Calculated properties

HCHO on CH2CHCHCH2-precovered Mo(110) (1.8 CH2CHCHCH2/nm²), 1.12 nm² surface supercell / rev-vdW-DF2 (remark: this method missed its lab check on clean surfaces; the layer has a lower arrangement that the search missed) / adsorption energy (negative if bound): -2.43 eV / change in adsorption energy from the clean surface (positive if weaker): -0.04 eV
HCOOH adsorbed on fluorinated bixbyite In2O3(111), with 3.4 bridging F per nm², coverage 0.56 per nm², intact / HSE06-D3//r2SCAN+rVV10 (remark: not checked against measurements; at best metastable, as a reacted form is lower in r2SCAN+rVV10; a bond of the surface opens) / adsorption energy (negative if bound): -1.33 eV
SiF2/HfSi(210) adsorption system (Si-terminated surface, crystal axes chosen so that b < c < a) / optB88-vdW//rev-vdW-DF2 (remark: the same calculation in rev-vdW-DF2 missed its lab check) / adsorption energy (negative if bound): -1.88 eV / formation energy (against HF(g), SiH4(g) and H2(g)): -3.07 eV
B2H6 adsorbed on Si(100)-(2×1), with one F on each dimer atom, coverage 0.85 per nm², intact / HSE06-D3//r2SCAN+rVV10 (remark: not checked against measurements) / adsorption energy (negative if bound): -0.24 eV
N2 adsorbed on fluorinated bixbyite Y2O3(111), with 3.1 bridging F per nm², coverage 0.52 per nm², intact / r2SCAN+rVV10 (remark: not checked against measurements) / adsorption energy (negative if bound): -0.30 eV
MoO2Cl2 on an initially clean (100) surface of NiO, molecular adsorption, coverage 0.73 nm⁻² / RPBE-D3//r2SCAN+rVV10 (remark: not checked against measurements; no Hubbard U) / adsorption energy (negative if bound): -1.77 eV
W(NtBu)2(NMe2)2 adsorbed on amorphous Al2O3 with 7.2 F per nm², coverage 0.45 per nm², intact / RPBE-D3//r2SCAN+rVV10 (remark: not checked against measurements; one small patch, and a learned potential made the glass; the surface is metastable, as it has a lower form) / adsorption energy (negative if bound): -1.99 eV
(CH3)3CNH2 on Ru(0001) with preadsorbed ethylbenzene (1.3 molecules/nm²), 1.59 nm² cell, PhEt: ethylbenzene / rev-vdW-DF2 (remark: this method missed its lab check on clean surfaces) / adsorption energy (negative if bound): -1.19 eV